formula, symmetry, system, theory, remark, result
Cu2IrGa, P4/mmm, -, DFT-r2SCAN, -, principal EFG component Vzz at the Ir site -18.2 ×10²¹ V/m²; asymmetry parameter η of the Ir EFG tensor 0.00
trigonal Ba6PdPtAu, P-31c, 197Au Mössbauer resonance, DFT-r2SCAN, -, quadrupolar splitting for Au -0.14 mm/s; principal EFG component Vzz at the Au site -1.29 ×10²¹ V/m²; asymmetry parameter η of the Au EFG tensor 0.00
rhombohedral SmOF, -, Sm monovacancy (V_Sm), r2SCAN with HSE06 band edges, -, number of unpaired electrons outside 4f shells in charge state +3 2
interface between Al0.7Si0.3O1.2N0.3 and GaN, -, -, DFT-r2SCAN, a learned potential made the glass, volumetric mass density of the gate dielectric 2.695 g/cm³; insulator ε∞ 2.731